originally unterminated anatase TiO2(101) in which 1.7 oxygen atoms per nm² have each been exchanged for 2 bromine (surface unit cell of 1.16 nm²) was studied in r2SCAN+rVV10, where its mean Bader charge (added Br bonded to 2 Ti) equals -0.53 e and its mean Br-Ti bond length (added Br bonded to 2 Ti) equals 2.627 Å.